Computed values

Compound; Space group; Method; Result
Fr6At2Br3; C2/m; r2SCAN+rVV10; magnetic moment 0.07 μB/atom
YMg4Ag2; P4_2/mnm; r²SCAN; "interband ε2 (0.5 eV) 101; interband ε2 (0.75 eV) 65; interband ε2 (1 eV) 37; interband ε2 (1.25 eV) 25; interband ε2 (1.5 eV) 20; interband ε2 (2 eV) 15"
K2PbPuTe4; P2/m; r2SCAN+rVV10; "electrons per atom (filled shells, K 3p) 6.0; band centre from the valence band top (filled shells, K 3p) -13.75 eV; electrons per atom (filled shells, Pb 6s) 1.9; band centre from the valence band top (filled shells, Pb 6s) -6.97 eV; electrons per atom (filled shells, Pb 6p) 1.8; electrons per atom (filled shells, Pu 6d) 2.3"
LaScSi3; Cmcm; r²SCAN; formation energy -0.72 eV/atom
ScHfIn2; P4/mmm; r²SCAN; computed band gap with spin-orbit coupling 0.00 eV
Au4GaSnSb2; I4/mmm; r²SCAN; states at Fermi level with spin-orbit coupling 0.41 per eV per atom
LaAu3Ge; Cm; r²SCAN; "absorption of a small sphere in water (400 to 700 nm) 23 μm²/μm³; absorption of a small sphere in water (700 to 1350 nm) 4.1 μm²/μm³"
Ni3Fe(PO4)4; Pm; r2SCAN+U; elastic constant (C46) 2.6 GPa
Ba4AgF10; R-3m; r2SCAN shifted to the HSE06 gap; "computed onset above band gap 0.34 eV; onset of direct absorption at 10 per μm 5.78 eV; direct absorption at 589 nm 5.7 per μm; efficiency of an ideal solar cell 0.5 μm thick by direct absorption 17.3 %"
Ca2V2O7; C2/m; r²SCAN; "electron density of states mass 6.7 m_e; effective density of conduction states at 300 K 4.3e+20 per cm³; distance to the next conduction band 0.00 eV; hole mass 4.7 m_e; hole density of states mass 7.3 m_e; effective density of valence states at 300 K 5e+20 per cm³"
LaH(CN2); P2_1/m; r2SCAN shifted to the HSE06 gap; "refractive index at 589 nm (at 46° from c) 1.94; refractive index at 589 nm (along b) 2.06; refractive index at 589 nm (at 32° from a) 2.62"
PrMo6S8; R-3; r²SCAN; "unscreened plasma energy of free electrons 1.41 eV; least unscreened plasma energy over polarisations 1.02 eV; lowest plasmon 20.08 eV; sunlight absorbed by an opaque piece 61 %; daylight through a 10 nm film 28 %; width of hyperbolic range 0.00 eV"